[SCAN] TiNbO₄ (Pmma, orthorhombic), -1.5% uniaxial strain along [010] (remark: doubtful: the average over energy may be far from the value at the Fermi level itself, and can even change the other way): average DOS within approximately ±0.4 eV of the Fermi level = 0.600 states/eV per atom
[GGA-PBE] Sn₂N₂ClBr, atomically thin sheet (remark: doubtful): EA = 6.2 eV